{"formula": "a-InGaZnO4 (cooling rate 3 K/ps)", "case": "In atom (bonded to 6 O; 3.39 Å from the defect) at an O vacancy holding two H (charge +2; as one H on metal and a hydroxyl; the missing O was bonded to 1 In, 1 Ga and 2 Zn; nearest metals Ga at 1.9 Å, Zn at 2.1 Å, Zn at 2.5 Å, In at 2.6 Å and Ga at 3.5 Å)", "xc": "r2SCAN", "remark": "such values missed their lab check, which had only other elements; a learned potential made the glass; includes a lasting rearrangement of the glass", "quadrupole coupling C_Q of ¹¹⁵In [MHz]": 244, "field-gradient asymmetry η": 0.40}